Computed values

Calculations on HCl + Te(GeH3)(GeH2OH) → TeH(GeH3) + GeH2Cl(OH) (in water) (non-ionized species at 1 mol·L⁻¹ in pure water, solvent not modeled explicitly) with DLPNO-CCSD(T)/CBS//B3LYP-D4 plus ωB97M-V/SMD solvation (remark: checked against only a few measurements) yield a ΔG at 25 °C of -16.9 kJ/mol. With LC-ωPBE-D3(BJ)/SMD//B3LYP-D4, we obtain for HCl + Zr(OH)3(OZrF3) → ZrF3Cl + Zr(OH)4 (in water) (non-ionized species at 1 mol·L⁻¹ in pure water, solvent not modeled explicitly) (remark: checked against only a few measurements) a ΔG at 25 °C of -0.1 kJ/mol. With PBE0-D3(BJ)/SMD//B3LYP-D4, we obtain for the aqueous reaction H3PO4 + Zr(OH)3(NH2) → NH3 + Zr(OH)3(OP(O)(OH)2) (undissociated molecules at 1 mol/L in pure water, no explicit solvent) (remark: checked against only a few measurements) a ΔG at 25 °C of -86.0 kJ/mol. With ωB97M-V/SMD//B3LYP-D4, we obtain for H2O + SiCl(OH)3 → HCl + Si(OH)4 (in water) (non-ionized species at 1 mol·L⁻¹ in pure water, solvent not modeled explicitly) (remark: checked against only a few measurements) a ΔG at 25 °C of -9.7 kJ/mol and a reaction electronic energy of 2.0 kJ/mol. With LC-ωPBE-D3(BJ)/SMD//B3LYP-D4, we obtain for SiF2(NHSiH3)2 + H2O → SiH3(NH2) + SiF2(OH)(NHSiH3) (in water) (non-ionized species at 1 mol·L⁻¹ in pure water, solvent not modeled explicitly) (remark: checked against only a few measurements) a ΔG at 25 °C of -27.0 kJ/mol. Calculations on H2SO4 + Si(OH)3(OSiF3) → SiF3(OS(O)2(OH)) + Si(OH)4 in water (non-ionized species at 1 mol·L⁻¹ in pure water, solvent not modeled explicitly) with DLPNO-CCSD(T)/CBS//B3LYP-D4 plus ωB97M-V/SMD solvation (remark: checked against only a few measurements) yield a ΔG at 25 °C of 49.7 kJ/mol. Calculations on the reaction in water with HF and Si(OH)3(OGa(OH)2(H2O)) as reactants and Si(OH)4 and GaF(OH)2(H2O) as products (non-ionized species at 1 mol·L⁻¹ in pure water, solvent not modeled explicitly) with PBE0-D3(BJ)/SMD//B3LYP-D4 (remark: checked against only a few measurements; the continuum hydrates HF too weakly) yield a ΔG at 25 °C of -27.7 kJ/mol. Calculations on HF + GaCl2(SbH2)(H2O) → GaFCl2(H2O) + SbH3 (in water) (non-ionized species at 1 mol·L⁻¹ in pure water, solvent not modeled explicitly) with r2SCAN-D4/SMD//B3LYP-D4 (remark: checked against only a few measurements; the continuum hydrates HF too weakly) yield a ΔG at 25 °C of -28.3 kJ/mol. Calculations on the aqueous reaction Si(CH3)2(OCH2CH3)(CH2OC(O)(C(CH3)(=CH2))) + H2O → Si(OH)(CH3)2(CH2OC(O)(C(CH3)(=CH2))) + CH3CH2OH (undissociated molecules at 1 mol/L in pure water, no explicit solvent) with PBE0-D3(BJ)/SMD//B3LYP-D4 (remark: checked against only a few measurements) yield a ΔG at 25 °C of -10.9 kJ/mol. Calculations on Si(OH)2(NH2)2 + H2O → NH3 + Si(OH)3(NH2) (in water) (non-ionized species at 1 mol·L⁻¹ in pure water, solvent not modeled explicitly) with DLPNO-CCSD(T)/CBS//B3LYP-D4 plus ωB97M-V/SMD solvation (remark: checked against only a few measurements) yield a ΔG at 25 °C of -47.5 kJ/mol. Calculations on H3PO4 + Zr(OH)3(OZrF3) → ZrF3(OP(O)(OH)2) + Zr(OH)4 in water (non-ionized species at 1 mol·L⁻¹ in pure water, solvent not modeled explicitly) with r2SCAN-D4/SMD//B3LYP-D4 (remark: checked against only a few measurements) yield a ΔG at 25 °C of 5.1 kJ/mol. Calculations on the aqueous reaction that forms 2 mol of Hf(OH)4 from 1 mol each of H2O and Hf(OH)3(OHf(OH)3) (non-ionized species at 1 mol·L⁻¹ in pure water, solvent not modeled explicitly) with ωB97M-V/SMD//B3LYP-D4 (remark: checked against only a few measurements) yield a ΔG at 25 °C of 4.7 kJ/mol and a reaction electronic energy of 36.6 kJ/mol. With LC-ωPBE-D3(BJ)/SMD//B3LYP-D4, we obtain for H2O2 + Ge(OH)3(NH2) → NH3 + Ge(OH)3(OOH) (in water) (non-ionized species at 1 mol·L⁻¹ in pure water, solvent not modeled explicitly) (remark: checked against only a few measurements) a ΔG at 25 °C of 3.4 kJ/mol. Calculations on HF + SiCl2(OH)2 → HCl + SiFCl(OH)2 (in water) (non-ionized species at 1 mol·L⁻¹ in pure water, solvent not modeled explicitly) with DLPNO-CCSD(T)/CBS//B3LYP-D4 plus ωB97M-V/SMD solvation (remark: checked against only a few measurements; the continuum hydrates HF too weakly) yield a ΔG at 25 °C of -45.1 kJ/mol. Calculations on H2O2 + SnH3(GeH3) → H2O + SnH3(OGeH3) (in water) (non-ionized species at 1 mol·L⁻¹ in pure water, solvent not modeled explicitly) with r2SCAN-D4/SMD//B3LYP-D4 (remark: checked against only a few measurements) yield a ΔG at 25 °C of -325.9 kJ/mol. Calculations on the reaction in water with HF and Si(OH)3(OGa(OH)2(H2O)) as reactants and SiF(OH)3 and Ga(OH)3(H2O) as products (non-ionized species at 1 mol·L⁻¹ in pure water, solvent not modeled explicitly) with ωB97M-V/SMD//B3LYP-D4 (remark: checked against only a few measurements; the continuum hydrates HF too weakly) yield a ΔG at 25 °C of -23.9 kJ/mol and a reaction electronic energy of -3.7 kJ/mol. With r2SCAN-D4/SMD//B3LYP-D4, we obtain for the aqueous-phase reaction between H3PO4 and Ti(OH)3(NH2) giving Ti(OH)3(OP(O)(OH)2) and NH3 (non-ionized species at 1 mol·L⁻¹ in pure water, solvent not modeled explicitly) (remark: checked against only a few measurements) a ΔG at 25 °C of -29.9 kJ/mol. Calculations on the reaction in water with H2O2 and V(O)(OH)2(OV(O)(OH)2) as reactants and V(O)(OH)3 and V(O)(OH)2(OOH) as products (non-ionized species at 1 mol·L⁻¹ in pure water, solvent not modeled explicitly) with PBE0-D3(BJ)/SMD//B3LYP-D4 (remark: checked against only a few measurements) yield a ΔG at 25 °C of 9.0 kJ/mol. Calculations on H2O + GeH2F(GeH3) → GeH4 + GeH2F(OH) (in water) (non-ionized species at 1 mol·L⁻¹ in pure water, solvent not modeled explicitly) with LC-ωPBE-D3(BJ)/SMD//B3LYP-D4 (remark: checked against only a few measurements) yield a ΔG at 25 °C of -13.4 kJ/mol. Calculations on NH2OH + In(OH)2(OIn(OH)2(H2O))(H2O) = In(OH)2(ONH2)(H2O) + In(OH)3(H2O) (aqueous, left to right) (non-ionized species at 1 mol·L⁻¹ in pure water, solvent not modeled explicitly) with ωB97M-V/C-PCM//B3LYP-D4 (remark: checked against only a few measurements) yield a ΔG at 25 °C of 23.8 kJ/mol. Calculations on NH3 + Si(OH)3(SiH3) → Si(OH)3(NH2) + SiH4 (in water) (non-ionized species at 1 mol·L⁻¹ in pure water, solvent not modeled explicitly) with DLPNO-CCSD(T)/CBS//B3LYP-D4 plus ωB97M-V/SMD solvation (remark: checked against only a few measurements) yield a ΔG at 25 °C of -80.9 kJ/mol. With PBE0-D3(BJ)/SMD//B3LYP-D4, we obtain for the aqueous reaction H11N7Si4 (SMILES N[Si]12N[SiH]3N[SiH](N[SiH](N3)N1)N2) + H3PO4 → H14N7O4PSi4 (SMILES N[SiH]1N[SiH]2N[SiH](N1)N[Si](N)(OP(=O)(O)O)N2) (non-ionized species at 1 mol·L⁻¹ in pure water, solvent not modeled explicitly) (remark: checked against only a few measurements) a ΔG at 25 °C of -139.0 kJ/mol. With ωB97M-V/SMD//B3LYP-D4, we obtain for the aqueous reaction Cl2 + SiF2(SiH3)2 → SiF2Cl(SiH3) + SiH3Cl (undissociated molecules at 1 mol/L in pure water, no explicit solvent) (remark: checked against only a few measurements) a ΔG at 25 °C of -387.3 kJ/mol and a reaction electronic energy of -388.9 kJ/mol. Calculations on the aqueous reaction that forms 2 mol of Sn(OH)4 from 1 mol each of H2O and Sn(OH)3(OSn(OH)3) (non-ionized species at 1 mol·L⁻¹ in pure water, solvent not modeled explicitly) with LC-ωPBE-D3(BJ)/SMD//B3LYP-D4 (remark: checked against only a few measurements) yield a ΔG at 25 °C of -11.4 kJ/mol. With PBE0-D3(BJ)/SMD//B3LYP-D4, we obtain for SiF3(CH3) + HF → CH4 + SiF4 (in water) (non-ionized species at 1 mol·L⁻¹ in pure water, solvent not modeled explicitly) (remark: checked against only a few measurements; the continuum hydrates HF too weakly) a ΔG at 25 °C of -87.0 kJ/mol. Calculations on Br2 + GeH2(GeH3)2 → HBr + GeHBr(GeH3)2 (in water) (non-ionized species at 1 mol·L⁻¹ in pure water, solvent not modeled explicitly) with ωB97M-V/SMD//B3LYP-D4 (remark: checked against only a few measurements) yield a ΔG at 25 °C of -190.9 kJ/mol and a reaction electronic energy of -194.0 kJ/mol. Calculations on SiCl4 + HF → HCl + SiFCl3 (in water) (non-ionized species at 1 mol·L⁻¹ in pure water, solvent not modeled explicitly) with ωB97M-V/SMD//B3LYP-D4 (remark: checked against only a few measurements; the continuum hydrates HF too weakly) yield a ΔG at 25 °C of -41.9 kJ/mol and a reaction electronic energy of -37.1 kJ/mol. With PBE0-D3(BJ)/SMD//B3LYP-D4, we obtain for Si(NH2)3(OSiF3) + H2O → Si(OH)(NH2)3 + SiF3(OH) (in water) (non-ionized species at 1 mol·L⁻¹ in pure water, solvent not modeled explicitly) (remark: checked against only a few measurements) a ΔG at 25 °C of 10.7 kJ/mol. With DLPNO-CCSD(T)/CBS//B3LYP-D4 plus ωB97M-V/SMD solvation, we obtain for the aqueous reaction H2O2 + GeHF2(SiH3) → H2O + GeF2(OH)(SiH3) (undissociated molecules at 1 mol/L in pure water, no explicit solvent) (remark: checked against only a few measurements) a ΔG at 25 °C of -393.4 kJ/mol. With DLPNO-CCSD(T)/CBS//B3LYP-D4 plus ωB97M-V/SMD solvation, we obtain for HF + Si(NH2)2(NHSiH3)2 → NH3 + SiF(NH2)(NHSiH3)2 (in water) (non-ionized species at 1 mol·L⁻¹ in pure water, solvent not modeled explicitly) (remark: checked against only a few measurements; the continuum hydrates HF too weakly) a ΔG at 25 °C of -91.0 kJ/mol. With ωB97M-V/SMD//B3LYP-D4, we obtain for HF + Si(OH)2(OSiH3)2 → H2O + SiF(OH)(OSiH3)2 (in water) (non-ionized species at 1 mol·L⁻¹ in pure water, solvent not modeled explicitly) (remark: checked against only a few measurements; the continuum hydrates HF too weakly) a ΔG at 25 °C of -30.9 kJ/mol and a reaction electronic energy of -40.3 kJ/mol. With r2SCAN-D4/SMD//B3LYP-D4, we obtain for H2O2 + Ge(OH)(GeH3)(SiH3)2 → H2O + Ge(OH)(SiH3)2(OGeH3) (in water) (non-ionized species at 1 mol·L⁻¹ in pure water, solvent not modeled explicitly) (remark: checked against only a few measurements) a ΔG at 25 °C of -353.4 kJ/mol.